compound & symmetry & system & theory & remark & result & experiment \\
\hline
gas-phase dissociative ionization e⁻ + InMe(OSiMe3) → In(OSiMe3)⁺ + CH3 + 2 e⁻ & - & - & PBE0-D3(BJ)//ωB97X-D3(BJ) & not checked against measurements & E$_{th}$ (thermochemical, 0 K) 8.91 eV & - \\
K adatom on a free-standing 1T-SnS$_{2}$ monolayer containing a single top-layer S vacancy & - & - & HSE06+rVV10 on r2SCAN+rVV10 geometries & the same calculation in r2SCAN+rVV10 missed its lab check & depth of the deepest binding site below the free-atom energy (positive if bound) 2.98 eV; saddle-point energy for permeation relative to the free atom -0.47 eV; ΔE$_{min}$ (ref. adatom on pristine sheet) -0.41 eV; relative energy of the pass-through transition state (zero: adatom on pristine sheet) 2.10 eV & - \\
TiN(111) slab capped by a complete O plane in place of the next N plane, with one O–H bond per three capping O atoms & - & surface Ti atom (bonded to 2 O and 3 N, and to N of the adsorbate; 1.1 Å below the adsorbate-free surface's top heavy atom; one of 2 alike) beside intact adsorbed NO, coverage = 1.08/nm2 & r2SCAN on r2SCAN+rVV10 geometries & an idealized termination; a bond of the surface opens & net Bader charge of the titanium atom in the ground state 1.99 e; Bader atomic charge q(Ti) in the core-hole final state, hole charge counted 1.62 e & - \\
gaseous TaBr & - & name: tantalum monobromide & PBE0-D3(BJ)//ωB97X-D3(BJ) & not checked against measurements & vertical electron detachment energy of the anion 1.56 eV & - \\
gaseous Se(OMe)⁺ & - & triplet, cation of: methoxoselenium & ωB97M-V//ωB97X-D3(BJ) & the singlet is spin-contaminated, so the true gap is probably about twice this & relative electronic energy of the singlet (triplet = 0) 0.26 eV & - \\
amorphous SiOCN with 11% H (modelled as Si40O40N18C10H14) & - & reaction Si-C + NH3 → Si-NH2 + H-C of one molecule with one Si-C bond, at one 1.88 Å bond picked as typical, with the attacked Si bonded to 2 O, 1 N and 1 C, and the leaving C to 2 H and 2 Si at angles of 106°, 106° and 129° to the bond, at the transition state & r2SCAN+rVV10 & the glass is a bond-switching model & imaginary-mode wavenumber with the rest of the host held rigid 1265 cm^-1; d(Si–C) between the attacked and leaving atoms 2.23 Å; Si–N distance (attacked atom to the molecule's N) 1.87 Å; distance between the N of the molecule and the transferred H 1.25 Å; distance of the transferred hydrogen atom from the leaving carbon atom 1.38 Å & - \\
Si(100)-(2×1):H with one H on each dimer atom & - & etch step (*Si)Si(OH)3 + H2O2(g) → *Si(OH) + Si(OH)4(g) (H2O2 breaking the last Si-Si back bond; once the site has reacted with 2 H2O), periodic surface cell, 1.18 nm² in area & r2SCAN+rVV10 & this method missed its lab check on barriers; a lower path may exist & activation barrier relative to the adsorbed state 0.78 eV; transition state energy with respect to the separated reactants 0.27 eV; activation energy of the reverse reaction, measured from the adsorbed products 6.08 eV & - \\
first transition state in the aqueous oxidation of the In-As bond of In(OH)2(H2O)-AsH2 (a cluster model of InAs) by H2O2 & - & 3 further explicit waters, etchant at 1 mol/L, multistep oxidation; at this point: As-O forms, O-O breaks and 2 H transfers & B3LYP-D4/C-PCM & - & length of the In–As bond to the leaving group 2.585 Å; magnitude of the imaginary vibrational frequency 548 cm^-1 & - \\
orthorhombic (Pca2_1) HfO$_{2}$(001) ferroelectric capacitor with Mo(110) electrodes at zero bias & - & 6 cation planes thick, bcc Mo strained to fit the film, abrupt single-domain model, polarization counted from cubic fluorite, at the interface that the polarization points away from & r2SCAN+rVV10 & not checked against measurements & interfacial separation (outermost film cations to first electrode plane) 2.80 Å; rumpling of the electrode's first atomic plane 0.27 Å; Bader charge per unit area of the electrode half nearer the interface 3.17 e/nm²; mean Bader charge on the outermost oxygen atoms of the film -1.24 e; maximum height of the film's O atoms above its outermost cation plane 1.49 Å & - \\
gas-phase GeClBr fragmenting into GeCl and atomic bromine & - & - & r2SCAN-D4//ωB97X-D3(BJ) & not checked against measurements & bond strength (BDE, 0 K) 3.56 eV & - \\
gallium arsenide (GaAs) & - & Zn$_{i}$ defect, N$_{defect}$ = 1e20 cm^-3, charge state +2, free-carrier scattering omitted & HSE06 (partly with r2SCAN force constants) + T-matrix and Boltzmann transport & the same calculation in r2SCAN missed its lab check on dopants that give free carriers; the defect's scattering is probably a little low & κ$_{L}$ (300 K, massless defect, IFC perturbation only) 30.7 W/(m K) & - \\
polar orthorhombic (Pca21) ZrO2 with Gd on 3.12% of the cation sites and Ta on 3.12% of the cation sites & - & stress-free, one quasi-random Zr30GdTaO64 cell & DFT-r2SCAN & not checked against measurements & a lattice parameter 5.293 Å; unit-cell dimension along the b axis 5.079 Å; unit-cell edge c 5.105 Å & - \\
cubic AlP & - & H$_{i}$ defect & DD-RSH-CAM & - & shortest H–P bond length, q = +1 1.43 Å; shortest H–Al bond length, q = -1 1.90 Å & - \\
Ag & Fm-3m & (110) surface, 16.0 Å slab, relaxed in the 1×1 cell, cut between atomic planes 1.45 Å apart & DFT-r2SCAN & - & work function Φ 4.0 eV & work function = 4.5 eV (single crystal, (110) face) \\
interstitial O in amorphous InGaZnO4 of low density (5.24 g/cm³) & - & at a site where it rests at charge 0 as a peroxide ion, with O bonded to In at 2.14 Å, In at 2.15 Å, and O bonded to Zn at 2.04 Å, In at 2.28 Å & DD-PBE0 & a learned potential made the glass; not checked against measurements, and a related check on crystals missed; one site in one model; includes a lasting rearrangement of the glass & (0/2-) thermodynamic transition level below the conduction band edge 1.74 eV; (0/2-) thermodynamic transition level above the valence band edge 1.99 eV & - \\
reaction Ru(cymene)* + O* → Ru(cyclo[C(C(CH3)2)CHCHC(CH3)CHCH])* + OH* on Ru(0001) & - & cymene: p-cymene & r2SCAN+rVV10//rev-vdW-DF2 & the same calculation in rev-vdW-DF2 missed its lab check; the barrier may be too low, as DFT didn't follow the whole path & activation energy E$_{a}$ (reference: reactants adsorbed separately) 1.57 eV & - \\
second transition state in the aqueous cleavage of the Ti-N bond of Ti(OH)3-NHTi(OH)3 (a cluster model of the oxidised surface of a nitride of Ti) by H3PO4 & - & 3 further explicit waters, etchant at 1 mol/L, a path on which the metal first binds the new group; at this point: Ti-N breaks & B3LYP-D4/C-PCM & - & length of the Ti–N bond to the leaving group 3.136 Å; magnitude of the imaginary vibrational frequency 79 cm^-1 & - \\
amorphous InGaZnO_x (In/Ga/Zn molar ratio 2/1/3) & - & O atom (bonded to 1 In, 1 Ga and 1 Zn; 2.55 Å from the defect) at an O vacancy (charge 0; the missing O was bonded to 1 In, 2 Ga and 1 Zn; nearest metals Ga at 1.5 Å, In at 1.9 Å, Zn at 2.0 Å, Ga at 2.4 Å and In at 3.2 Å) & LAK on r2SCAN geometries & such values missed their lab check; a learned potential made the glass; the sign means little, as η is near 1 & ¹⁷O quadrupole coupling constant (C_Q) 4.16 MHz & - \\
the gas-phase reaction ZrCp2Me2 + HF → ZrCp2MeF + CH4 & - & - & ωB97M-V//PBE0-D3(BJ) & not checked against measurements & enthalpy of reaction at 298 K -215.3 kJ mol⁻¹; G(products) − G(reactants) at 298 K and 1 bar -215 kJ mol⁻¹; G(products) − G(reactants) at 500 K and 1 bar -215 kJ mol⁻¹; G(products) − G(reactants) at 700 K and 1 bar -213 kJ mol⁻¹ & - \\
ZnEt2 adsorbed on bare β-Mo2N(001) & - & coverage 0.69 per nm², reacted: split into Zn (on Mo) and 2 × C2H5 (on Mo), 2 Zn-C bonds opened & r2SCAN+rVV10 & this method missed its lab check; the surface is metastable, as it has a lower form; other products may be lower & ΔE$_{ads}$, reactive, from the gas phase (exothermic < 0) -2.60 eV & - \\
SiBr2I adsorbed on Si-terminated ZrSi2(021) (axes c < a < b) & - & - & RPBE//rev-vdW-DF2 & the same calculation in rev-vdW-DF2 missed its lab check & E$_{f}$ (vs. HBr(g), SiH$_{4}$(g), HI(g), H$_{2}$(g)) -2.14 eV & - \\
the gas-phase dissociative electron attachment e⁻ + Zr(OMe)4(CO) → Zr(OMe)3(CO) + OCH3⁻ & - & - & r2SCAN-D4//ωB97X-D3(BJ) & not checked against measurements & E$_{th}$ (thermochemical, 0 K) 2.56 eV & - \\
amorphous InGaZnO_x (In/Ga/Zn molar ratio 1/3/6) & - & O atom (bonded to 2 Ga; 3.77 Å from the defect) at an O vacancy holding one H (charge +1; as H on metal; the missing O was bonded to 2 Ga and 1 Zn; nearest metals Ga at 1.8 Å, Zn at 2.3 Å, Ga at 2.3 Å, Zn at 3.1 Å and Ga at 3.1 Å) & DFT-r2SCAN & not checked against measurements; a learned potential made the glass; without the cell's charged background, about 0.2 eV higher per unit of positive charge; with the core hole its sign may differ & O 1s XPS binding energy shift (initial-state approximation) referenced to the mean of all O sites in the defect-free film -0.36 eV; O 1s binding energy shift in the initial-state approximation, relative to the same atom without the defect 0.33 eV & - \\
a-SiCN:H (39 at.% H, Si$_{36}$N$_{22}$C$_{28}$H$_{54}$) & - & reaction Si-N + CH3OH → Si-OCH3 + H-N of one molecule with one Si-N bond, one site selected for a low-lying product, d(Si–N) = 1.79 Å, ∠Si–N–Si = 112° and 127° involving this bond, attacked Si with 4 N neighbors, leaving N with 3 Si & rev-vdW-DF2 on r2SCAN+rVV10 geometries & the same calculation in r2SCAN+rVV10 missed its lab check on reaction energies; the glass is a bond-switching model & reaction energy ΔE referenced to the isolated molecule and the bare glass, negative if favorable -1.60 eV & - \\